## trigonal indium gallium antimonide In₂GaSb₃ [P3m1], -2% strain applied along the [0001] axis
DFT-PBE results
near-Fermi-level density of states (DOS, window half-width ≈ 0.2 eV): 0.035 states/eV per atom
strain energy Es: 2.923 meV atom⁻¹
uniaxial stress (tension positive): -1.333 GPa

## hexagonal MoPI [P6̄m2]
optB88-vdW results
near-Fermi-level density of states (DOS, window half-width ≈ 0.2 eV): 0.846 states/eV per atom
spin polarisation of the electronic states near the Fermi level: 55.12 %
largest single-site spin moment (m_max): 1.672 Bohr magnetons

## orthorhombic Ti₃VSi₂Ge₂ [Pmmm]
AM05 results
near-Fermi-level density of states (DOS, window half-width ≈ 0.2 eV): 0.688 states/eV per atom

## cubic hafnium scandium nitride HfSc₃N₄ [Pm3̄m], -1.5% strain applied along the [001] axis
RPBE results
near-Fermi-level density of states (DOS, window half-width ≈ 0.2 eV): 0.150 states/eV per atom
strain energy Es: 3.238 meV atom⁻¹
uniaxial stress (tension positive): -5.878 GPa

## W3Ta5 [P2/m]
DFT (LDA) results
near-Fermi-level density of states (DOS, window half-width ≈ 0.2 eV): 0.733 states/eV per atom

## orthorhombic Cr₂OTeI₂ [Pmm2]
DFT-r2SCAN results
near-Fermi-level density of states (DOS, window half-width ≈ 0.2 eV): 0.456 states/eV per atom
spin polarisation of the electronic states near the Fermi level: 84.17 %
largest single-site spin moment (m_max): 3.536 Bohr magnetons

## trigonal tin tantalum sulfide SnTaS₄ [P3m1]
r²SCAN+D3(BJ) results
near-Fermi-level density of states (DOS, window half-width ≈ 0.2 eV): 0.322 states/eV per atom

## Hf3ZrTiN5 [Imm2], +6.75% shear strain between [010] and [100]
DFT-r2SCAN results
near-Fermi-level density of states (DOS, window half-width ≈ 0.2 eV): 0.332 states/eV per atom

## trigonal Zn₂SbBr [P3m1]
rev-vdW-DF2 results
near-Fermi-level density of states (DOS, window half-width ≈ 0.2 eV): 0.160 states/eV per atom

## orthorhombic tantalum titanium silicide TaTi₃Si₄ [Pmmm], P = 3 GPa
DFT-PBEsol results
near-Fermi-level density of states (DOS, window half-width ≈ 0.2 eV): 0.556 states/eV per atom

## tungsten vanadium sulfide WVS₄, nanosheet, -3% in-plane biaxial strain
DFT-PBE results
near-Fermi-level density of states (DOS, window half-width ≈ 0.2 eV): 0.568 states/eV per atom
strain energy Es: 26.64 meV atom⁻¹
mean in-plane stress (σxx + σyy)/2 (negative in compression): -4.977 N/m

## HfSnSe4, sheet, +2% uniaxial strain along a shortest lattice vector, other dimensions held
optB86b-vdW results
near-Fermi-level density of states (DOS, window half-width ≈ 0.2 eV): 0.213 states/eV per atom

## orthorhombic Ru-Rh-Co compound Ru₄RhCo₃ [Pmm2], ε_biax = -1% in the (001) plane
DFT-PBEsol results
near-Fermi-level density of states (DOS, window half-width ≈ 0.2 eV): 1.182 states/eV per atom
spin polarisation of the electronic states near the Fermi level: 1.54 %
largest single-site spin moment (m_max): 0.929 Bohr magnetons
strain energy Es: 4.675 meV atom⁻¹
mean biaxial stress (tension positive): -5.964 GPa

## cubic platinum silicide PtSi [Pm3̄m]
DFT-PBE results
near-Fermi-level density of states (DOS, window half-width ≈ 0.2 eV): 0.354 states/eV per atom
mean Fermi velocity ⟨vF⟩: 9.195 10⁵ m/s

## hexagonal zirconium rhenium sulfide ZrReS₄ [P6̄m2], in the MoReS₄ lattice
PBE+D3(BJ) results
near-Fermi-level density of states (DOS, window half-width ≈ 0.2 eV): 0.826 states/eV per atom

## TaVMoC2 [R3m], +1.5% uniaxial strain along [1-100]
DFT-r2SCAN results
near-Fermi-level density of states (DOS, window half-width ≈ 0.2 eV): 0.625 states/eV per atom
strain energy Es: 2.727 meV atom⁻¹
uniaxial stress (tension positive): 5.136 GPa

## orthorhombic molybdenum ruthenium cobalt silicide Mo₂RuCoSi₂ [Pmmm], ε_biax = -1.2% in the (001) plane
BLYP results
near-Fermi-level density of states (DOS, window half-width ≈ 0.2 eV): 0.670 states/eV per atom

## trigonal aluminum molybdenum nitride AlMoN₂ [P3̄m1]
DFT-PBE results
near-Fermi-level density of states (DOS, window half-width ≈ 0.2 eV): 0.291 states/eV per atom
mean Fermi velocity ⟨vF⟩: 6.335 10⁵ m/s

## monoclinic PdPt₃Ge₂Si₂ [Pm]
DFT-PBE results
near-Fermi-level density of states (DOS, window half-width ≈ 0.2 eV): 0.279 states/eV per atom

## cubic Mo-Ag compound MoAg [Pm3̄m]
PW91 results
near-Fermi-level density of states (DOS, window half-width ≈ 0.2 eV): 1.330 states/eV per atom

## YTaP2Cl2 [R-3m], at 6 GPa
DFT-PBE results
near-Fermi-level density of states (DOS, window half-width ≈ 0.2 eV): 0.487 states/eV per atom

## orthorhombic copper antimonide Cu₃Sb [Pmmn], in the Ni₃Sb lattice
DFT-PBEsol results
near-Fermi-level density of states (DOS, window half-width ≈ 0.2 eV): 0.152 states/eV per atom

## NiSi2 [Fm-3m]
LAK results
near-Fermi-level density of states (DOS, window half-width ≈ 0.2 eV): 0.270 states/eV per atom
mean Fermi velocity ⟨vF⟩: 6.666 10⁵ m/s

## orthorhombic Ti₂HfCN₂ [Imm2], -0.5% strain applied along the [100] axis
DFT-PBE results
near-Fermi-level density of states (DOS, window half-width ≈ 0.2 eV): 0.358 states/eV per atom